{"compound": "MnTe", "space_group": "P63/mmc", "method": "DFT (LDA)", "a-axis lattice constant [Å]": 3.957, "unit cell dimension c [Å]": 5.095, "crystal density [g/cm^3]": 8.775, "average nearest-neighbor distance ⟨dNN⟩ [Å]": 2.581, "shortest Mn–neighbor distance in the first coordination shell [Å]": 2.547, "maximum first-shell Mn–neighbour separation r_max [Å]": 2.616, "observed": "MnTe (α, NiAs type, P63/mmc): density 6.062 g/cm³ (298 K, X-ray unit cell volume)"}
{"compound": "CaCo2O4", "space_group": "#63", "system": "(001) biaxial strain, ε = -0.75%", "method": "DFT (LDA)", "a-axis lattice constant [Å]": 2.875, "length of lattice vector b [Å]": 9.259, "unit cell dimension c [Å]": 9.411, "crystal density [g/cm^3]": 5.886, "average nearest-neighbor distance ⟨dNN⟩ [Å]": 1.920, "shortest Co–neighbor distance in the first coordination shell [Å]": 1.840}
{"compound": "Cs3NiFeO4", "space_group": "Cmcm", "method": "PBE+U", "a-axis lattice constant [Å]": 6.552, "length of lattice vector b [Å]": 10.52, "unit cell dimension c [Å]": 11.34}
{"compound": "Rb2GeS3", "space_group": "#12", "system": "(100) biaxial strain, ε = +0.5%", "method": "DFT-PBE", "a-axis lattice constant [Å]": 13.77, "length of lattice vector b [Å]": 7.037, "unit cell dimension c [Å]": 9.931, "crystal density [g/cm^3]": 2.892, "average nearest-neighbor distance ⟨dNN⟩ [Å]": 2.608, "shortest S–neighbor distance in the first coordination shell [Å]": 2.187}
{"compound": "ordered WSe1.5Te0.5", "system": "isolated sheet", "method": "DFT-PBE", "a-axis lattice constant [Å]": 3.380, "length of lattice vector b [Å]": 5.842, "average nearest-neighbor distance ⟨dNN⟩ [Å]": 2.580, "thickness between the outermost atoms [Å]": 3.571}
{"compound": "ScNbC2", "space_group": "R-3m", "system": "-0.5% biaxial strain in the (0001) plane", "method": "DFT-PBE", "a-axis lattice constant [Å]": 3.186, "unit cell dimension c [Å]": 15.96, "crystal density [g/cm^3]": 5.745, "average nearest-neighbor distance ⟨dNN⟩ [Å]": 2.250, "shortest C–neighbor distance in the first coordination shell [Å]": 2.228, "maximum first-shell C–neighbour separation r_max [Å]": 2.314}
{"compound": "KBaCrO3", "space_group": "#64", "method": "PBE+U", "a-axis lattice constant [Å]": 5.904, "length of lattice vector b [Å]": 11.64, "unit cell dimension c [Å]": 13.04}
{"compound": "NiAgSi4", "space_group": "#123", "system": "(001) biaxial strain, ε = -1%", "method": "DFT-PBEsol", "a-axis lattice constant [Å]": 3.725, "unit cell dimension c [Å]": 6.607, "crystal density [g/cm^3]": 5.052, "average nearest-neighbor distance ⟨dNN⟩ [Å]": 2.392, "shortest Ag–neighbor distance in the first coordination shell [Å]": 2.651, "maximum first-shell Ag–neighbour separation r_max [Å]": 2.651}